Computed values

At the PET-MAD-S 1.6+D3(BJ) (machine-learned potential) level, a neutral F vacancy in a sheet of SrBiS2F (20-atom cell, from the pure elements) shows a defect formation energy of 5.35 eV.
At the r²SCAN level, a neutral N vacancy in Ga2NAs (P3m1) (36-atom cell, from the pure elements) (remark: doubtful: a label or description may not fit the structure that was computed) shows a defect formation energy of 0.70 eV.
At the optB88-vdW level, a neutral Hf vacancy in HfZr3O8 (P-4m2) (48-atom cell, from the pure elements) (remark: doubtful: it includes the strain energy of another functional's geometry) shows a defect formation energy of 16.72 eV.
According to r2SCAN+rVV10, a neutral W vacancy (VW) in WAl5 (P6322, #182) (48-atom cell, W-rich) (remark: doubtful: it includes the strain energy of another functional's geometry) has a defect formation energy of 2.91 eV.
According to GGA-PBE, neutral As on the P site (AsP) in Al2PAs (R3m, #160) (under +1.2% of biaxial strain in the (0001) plane ({111} on the underlying cubic axes), 52-atom cell, from the pure elements) (remark: doubtful: it includes the strain energy of another functional's geometry) has a defect formation energy of 0.27 eV.
According to TPSS, a neutral Mo-on-Ti antisite in TiMoN2 (Pmm2) (32-atom cell, from the pure elements) (remark: doubtful: it includes the strain energy of another functional's geometry) has a defect formation energy of 2.55 eV.
According to PET-MAD-S 1.6 (machine-learned potential), a neutral Se vacancy (VSe) in Zr2Ge2SeS (P4mm, #99) (24-atom cell, from the pure elements) has a defect formation energy of 3.31 eV.
According to TPSS, a neutral Ge vacancy in W2MoGe2Si4 (Imm2) (27-atom cell, from the pure elements) (remark: doubtful: it includes the strain energy of another functional's geometry) has a defect formation energy of 2.66 eV.